rev-vdW-DF2//r2SCAN+rVV10 gives the reaction O-H* + HfCp(NMe2)3 → O-Hf(C5H5)(NMe2)2* + HNMe2 (HfCp(NMe2)3 = (cyclopentadienyl)tris(dimethylamido)hafnium) at a full inhibitor layer of butyl(dimethylamino)dimethylsilane (bound by SiMe2(nBu)(NMe2) + H* → SiC6H15* + C2H7N; 2.1 per nm²), less one molecule per cell, on amorphous SiO2 with 4.1 OH per nm² (1.45 nm² cell) (remark: not checked against measurements; an unconfirmed saddle; one patch of a glass that a learned potential made; the slab has a lower form) a transition-state energy relative to the separated reactants of -0.82 eV, an activation energy Ea referenced to the adsorbed state of 0.13 eV and a shift of the transition-state energy by the inhibitor, inhibited less uninhibited surface, each at its best site of 0.64 eV.
optB88-vdW//r2SCAN+rVV10 gives the reaction [C4H10N]* + HfCl4 → Cl* + [C4H10N]HfCl3 at a full inhibitor layer of butylamine (bound by BuNH2 → C4H10N* + ½ H2; 6.1 per nm²) on clean copper (111) surface (1.48 nm² cell) (remark: not checked against measurements; from a constrained structure, not a true saddle) a transition-state energy relative to the separated reactants of 2.50 eV and an activation energy Ea referenced to the adsorbed state of 2.90 eV.
optB88-vdW//r2SCAN+rVV10 predicts that the reaction Hf(MeCp)2Me(OMe) → C14H19HfO* + H* (by C-H scission; Hf(MeCp)2Me(OMe) = methoxo(methyl)bis(methylcyclopentadienyl)hafnium) at a full inhibitor layer of trimethoxy(propyl)silane (bound by Si(nPr)(OMe)3 → SiC6H15O3* + ½ H2; 1.9 per nm²), less one molecule per cell, on clean ruthenium (0001) surface (1.57 nm² cell) (remark: not checked against measurements; an unconfirmed saddle; other bonds change too) has a transition-state energy relative to the separated reactants of -0.47 eV, an activation energy Ea referenced to the adsorbed state of 1.13 eV and a shift of the transition-state energy by the inhibitor, inhibited less uninhibited surface, each at its best site of 1.11 eV.
HSE06-D3(BJ)//r2SCAN+rVV10 gives the reaction HfCl4 → HfCl3* + Cl* at a full inhibitor layer of 2,2,6,6-tetramethyl-3,5-heptanedione (enol) (bound by Hthd + OH* → C11H19O2* + H2O; 1.7 per nm²) on amorphous HfO2 with 6.7 OH per nm² (1.19 nm² cell) (remark: not checked against measurements; from a constrained structure, not a true saddle; one patch of a glass that a learned potential made; the top may be a constrained point on the way into the layer) a transition-state energy relative to the separated reactants of 0.73 eV and a shift of the transition-state energy by the inhibitor, inhibited less uninhibited surface, each at its best site of 3.09 eV.
rev-vdW-DF2//r2SCAN+rVV10 gives the reaction N-H* + Hf(NMe2)4 → N-Hf(NMe2)3* + HNMe2 (Hf(NMe2)4 = tetrakis(dimethylamido)hafnium) at a full inhibitor layer of (dimethylamino)trimethylsilane (bound by SiMe3(NMe2) + H* → SiC3H9* + C2H7N; 2.0 per nm²), less one molecule per cell, on β-Si3N4(0001) slab carrying 6.0 OH and 6.0 NH surface groups per nm² (1.50 nm² cell) (remark: not checked against measurements; an unconfirmed saddle; other bonds change too; the slab has a lower form) a transition-state energy relative to the separated reactants of 0.22 eV, an activation energy Ea referenced to the adsorbed state of 1.30 eV and a shift of the transition-state energy by the inhibitor, inhibited less uninhibited surface, each at its best site of 0.37 eV.
optB88-vdW//r2SCAN+rVV10 predicts that the reaction [C5H4N]* + Ru(EtCp)2 → EtCp* + [C5H4N]Ru(EtCp)* (Ru(EtCp)2 = bis(ethylcyclopentadienyl)ruthenium) at a full inhibitor layer of pyridine (bound by pyridine → C5H4N* + ½ H2; 4.7 per nm²) on clean tungsten (110) surface (1.48 nm² cell) (remark: not checked against measurements; from a constrained structure, not a true saddle) has a transition-state energy relative to the separated reactants of 5.42 eV and an activation energy Ea referenced to the adsorbed state of 6.32 eV.
optB88-vdW//r2SCAN+rVV10 predicts that the reaction MoCl5 → MoCl5* (between the inhibitors) at a full inhibitor layer of methanethiol (bound by MeSH → CH3S* + ½ H2; 6.2 per nm²) on pristine TiN(100) (1.78 nm² cell) (remark: not checked against measurements; the top may be a constrained point on the way into the layer) has a transition-state energy relative to the separated reactants of -1.08 eV.
r2SCAN+rVV10 gives the reaction O-H* + MoOF4 → O-MoOF3* + HF at a full inhibitor layer of (dimethylamino)trimethylsilane (bound by SiMe3(NMe2) + H* → SiC3H9* + C2H7N; 2.7 per nm²), less one molecule per cell, on amorphous Al2O3 with 7.2 OH/nm² (1.11 nm² cell) (remark: not checked against measurements; one patch of a glass that a learned potential made; the slab has a lower form) a transition-state energy relative to the separated reactants of -0.76 eV, an activation energy Ea referenced to the adsorbed state of 0.73 eV, a shift of the transition-state energy by the inhibitor, inhibited less uninhibited surface, each at its best site of 0.57 eV, a ΔE_rxn (separated reactants → adsorbed products) of -2.00 eV and an E(separated products) − E(separated reactants) of -0.91 eV.
rev-vdW-DF2//r2SCAN+rVV10 predicts that the reaction Si3H8 → Si2H5* + SiH3* on clean p(2×2)-reconstructed Si(100) surface with asymmetric dimers (1.18 nm² cell) (remark: r2SCAN+rVV10 missed its lab check on barriers; a higher saddle may lie on the way; a lower path may exist) has a transition-state energy relative to the separated reactants of -0.69 eV and a greatest barrier out of a local minimum on the reaction path of 1.58 eV.
rev-vdW-DF2//r2SCAN+rVV10 predicts that the reaction [C4H7O]* + Mo(PhEt)2 → [C4H7O]Mo(PhEt)* + PhEt (Mo(PhEt)2 = bis(ethylbenzene)molybdenum) at a full inhibitor layer of butanal (bound by butanal → C4H7O* + ½ H2; 5.9 per nm²), less one molecule per cell, on bare Mo(110) (1.54 nm² cell) (remark: not checked against measurements; from a constrained structure, not a true saddle; the true top may be higher) has a transition-state energy relative to the separated reactants of 2.89 eV and an activation energy Ea referenced to the adsorbed state of 3.44 eV.
rev-vdW-DF2//r2SCAN+rVV10 predicts that the reaction O-ZnEt* + O3 → O-Zn(CH2CH2-OOOH)* (oxidant's insertion; following O-H* + ZnEt2 → O-ZnEt* + C2H6; the grafted Zn is bonded to one O and one OH of the surface) on hydroxylated wurtzite ZnO(0001) (5.6 bridging OH nm⁻²) (1.08 nm² cell) (remark: not checked against measurements; a higher saddle may lie on the way; a spin crossing wasn't calculated; one determinant describes ozone poorly; the polar slab has an unscreened field) has a transition-state energy relative to the separated reactants of -0.38 eV and a reverse activation barrier Ea(rev) of 1.68 eV.
PBE0-D3(BJ) on r2SCAN+rVV10 geometries predicts that the reaction Si-CH3 + H2 → Si-H + CH4 of one molecule with one Si-CH3 bond in porous organosilicate glass (SiCOH) with two methyl groups to three Si (modelled as Si27C18O45H54) (at one 1.84 Å bond picked for a low transition state, with the attacked Si bonded to 3 O and 1 C, and the leaving C to 3 H and 1 Si at angles of 110°, 111° and 111° to the bond) (remark: barely checked against measurements; the glass is a bond-switching model; other bonds change too; probably about 0.2 eV too low, to judge by coupled cluster on molecules) has a reaction barrier measured from the free molecule and the empty glass of 2.93 eV and an E_act with respect to the molecule's most favorable state next to the bond of 3.01 eV.